Computed values

| Compound | Theory | Remark | Rate per path of exchange with a surface atom (25 °C) [s⁻¹] | Rate per path of exchange with a surface atom (100 °C) [s⁻¹] | Rate per path of exchange with a surface atom (250 °C) [s⁻¹] | Rate per path of exchange with a surface atom (400 °C) [s⁻¹] |
|---|---|---|---|---|---|---|
| single Ru adatom on one layer of pseudomorphic Pd on Cu(100) | transition-state theory on r²SCAN+rVV10 | not checked against measurements; the adatom is metastable, as it's lower once it enters or rearranges the surface; the adatom is partly embedded, or the surface buckles under it; probably depends on the cell's size; the added element's arrangement is assumed; the prefactor is assumed, and may be tenfold off | 1.0 | 340 | 250000 | 9.9e+06 |